Simulation summary

Calculations on the Al_Hf-Ta_Hf complex in monoclinic hafnium oxide (charge -1, spin 1/2, about C1 symmetry, nucleus: O with 1 Al at 2.10 Å, 2 Hf at 2.15 to 2.36 Å and 1 Ta at 2.23 Å, 2.23 Å from the atom with the most spin) with r2SCAN on HSE06 geometries (remark: in a test radical the isotropic part was over 25% off the all-electron value) yield a ¹⁷O isotropic hyperfine coupling constant of -3.19 MHz and a ¹⁷O anisotropic HFCC A_aniso (A∥ = A_iso + 2A_aniso) of -3.34 MHz. With r2SCAN ΔSCF, we obtain for the O atom (of those within 4 Å) whose 1s level changes most at an O vacancy holding one H (charge -1; with two electrons trapped on metals) in amorphous ternary oxide containing indium and zinc in a mole ratio of 1 to 2 (remark: not checked against measurements; a learned potential made the glass; most sites may ionize in a larger cell; some sites include a lasting rearrangement of the glass; most sites are probably less stable than at charge +1) a 1σ of the O 1s CLS (N = 24 sites) of 0.44 eV.